Calculated properties

At the HSE06 level, CdHgMg4S2Te3Se (Cm, no. 8) (m/n superlattice, m = 1, n = 1) shows a mean atomic volume of 29.2 Å3/atom.